According to rev-vdW-DF2, the band of the Ru-C stretch of CH bonded to two C and Ru (one mode per cell) at the reacting site before the step O-Ru(C5H5)* + HCOOH → O-Ru(O2CH)* + CpH (earlier: RuCp2 binds at O-H and loses Cp as CpH) on OH-terminated α-cristobalite SiO2(101) with 4.9 single Si-OH groups per nm² (lateral cell size 1.6 nm²) (remark: not checked against measurements; less sure, as it couples to atoms that were held) has an infrared intensity (per cell, field normal to the surface) of 0.2 km/mol.